First-principles data

Calculations on Gd2Zn2In (space group P4/mbm) with HSE12s yield a calculated VBM–CBM gap of 0.00 eV. With LDA, we obtain for Li₇TaO₆ (space group No. 146) ([0001]–[112̄0] shear strain: +0.75%) a calculated VBM–CBM gap of 4.42 eV. Calculations on Ru₅Co₇ (space group No. 156) with r2SCAN yield a calculated VBM–CBM gap of 0.00 eV. Calculations on Cr₃Pt₁₃ (space group No. 38) (at the lattice parameters of Cr₃Ir₁₃) with HSE06 yield a calculated VBM–CBM gap of 0.00 eV. Calculations on RuInSe₄ (space group No. 14) with PBEsol yield a calculated VBM–CBM gap of 0.00 eV. Calculations on HfAuGa (space group P-62m) with HSE06 yield a calculated VBM–CBM gap of 0.00 eV. Calculations on RhCuAl3 (space group I4mm) with LDA yield a calculated VBM–CBM gap of 0.00 eV. With PBEsol+SOC, we obtain for A15 Ti₃Pt a calculated VBM–CBM gap of 0.00 eV. In the lab, it shows a band gap of 0 eV (A15, a metal, no gap). Calculations on AgCd₂InSe₄ (space group No. 8) (at the lattice parameters of AgCd₂GaSe₄) with HSEsol yield a calculated VBM–CBM gap of 0.68 eV. Calculations on ordered Ga₀.₆₂₅Al₀.₃₇₅P₀.₁₂₅Sb₀.₈₇₅ (space group No. 25) with PBEsol yield a calculated VBM–CBM gap of 0.26 eV. With HSE06, we obtain for Cd₆SnO₈ (space group No. 225) (at 2 GPa) a calculated VBM–CBM gap of 1.46 eV. With PBEsol, we obtain for B19 TiAu (at 7.5 GPa) a calculated VBM–CBM gap of 0.00 eV. With DSH, we obtain for CuLi₂IrH₆ (space group No. 164) a calculated VBM–CBM gap of 3.81 eV. Calculations on In4SeS2 (space group R-3m) with HISS yield a calculated VBM–CBM gap of 0.00 eV. With TPSSh, we obtain for ordered Ba₀.₅Sr₀.₅Al₂S₄ (space group No. 21) (ε_biax = +1% in the (100) plane) a calculated VBM–CBM gap of 4.83 eV. Calculations on ordered In₀.₈Ga₀.₂As₀.₈P₀.₂ (space group No. 160) with mBEEF yield a calculated VBM–CBM gap of 0.00 eV.